(110) tetragonal Cr2Rh3Zn surface (P4/mmm), 8.5 Å film / DFT (PBEsol) / work function Φ 4.71 eV
ScInO (R-3m), (10-11) surface, 11.8 Å film / r2SCAN+D3(BJ) / work function Φ 3.46 eV
(10-10) hexagonal Laves phase YRu2 surface, 13.5 Å film / hybrid DFT (HSE06) / work function Φ 2.93 eV
(100) monoclinic Pd4AgSn surface (C2/m), 8.4 Å film / DFT (r2SCAN) / work function Φ 4.40 eV
(001) tetragonal FeAlGe surface (P4/nmm), 5.5 Å film / mTASK / work function Φ 3.43 eV
(10-10) rhombohedral Sc4RhAu2Ag surface (R-3m), 4.1 Å film / DFT (PBEsol) / work function Φ 3.30 eV
MnGaSn, (001) thin film, about 12 Å thick / hybrid DFT (HSE06) (remark: doubtful) / work function Φ 4.74 eV
La3PSe2 (Immm), (001) surface, 6.4 Å film / r2SCAN+SOC (remark: doubtful) / work function Φ 2.47 eV
(11-20) rhombohedral RuRh2Pd surface (R-3m), 9.4 Å film / DFT (r2SCAN) / work function Φ 4.62 eV
Rb (I4/mmm), (001) surface, 5.3 Å film / r2SCAN+SOC / work function Φ 1.93 eV; vs observed: Rb (phase not stated): work function 2.16 eV (average of many determinations)
(110) tetragonal Y3Cu surface (P4/mmm), 7.3 Å film / DFT (PBEsol) / work function Φ 3.04 eV
(10-10) hexagonal UIrAl surface (P-62m), 5.9 Å film / DFT (r2SCAN) / work function Φ 3.03 eV
(100) tetragonal YPd3Au4 surface (I4/mmm), 10.2 Å film / hybrid DFT (HSE06) / work function Φ 4.48 eV
MoNi8 (I4/mmm), (100) surface, 3.7 Å film / HISS (remark: doubtful) / work function Φ 4.31 eV
(101) tetragonal Rh2AgZn3 surface (P4/mmm), 11.5 Å film / HISS / work function Φ 3.91 eV
(110) tetragonal V3Mo2Ru surface (P4/mmm), 8.5 Å film / r2SCAN+SOC / work function Φ 4.65 eV
(110) cubic Sn surface (Pa-3), 4.2 Å film / hybrid DFT (HSE06) (remark: doubtful: the cells may differ in a second way, such as a distortion that only some of them made, so their differences needn't come from the stated change) / work function Φ 4.64 eV; vs observed: Sn (I41/amd): work function 4.39 eV (approximate, photoelectric threshold)
(11-20) trigonal PtNiAgAl3 surface (P3m1), 7.2 Å film / DFT (r2SCAN) / work function Φ 4.48 eV
La3Pt2In3 (P-62m), (10-10) surface, 13.5 Å film / AM05 / work function Φ 2.36 eV
(001) cubic Ti3Zn2O surface (P4132), 6.7 Å film / WC / work function Φ 3.13 eV
(101) tetragonal Ba5Ca surface (P4/mmm), 13.7 Å film / DFT (PBEsol) / work function Φ 2.37 eV
(10-10) rhombohedral Ta3V3Rh2 surface (R32), 8.0 Å film / r2SCAN+SOC / work function Φ 4.11 eV
(110) cubic MgPtCuIn surface (F-43m), 6.7 Å film / DFT (PBEsol) / work function Φ 4.33 eV
Ca6PdAu5 (Cmmm), (010) surface, 15.1 Å film / TM / work function Φ 2.95 eV